formula; space group; method; result
Ga8P3NAs4; R3m, rhombohedral; MACE-MPA-0 (machine-learned potential); formation energy -0.30 eV per atom
Mo3Hf2N5; I4/mmm, tetragonal; LDA; volume 10.4 Å³ per atom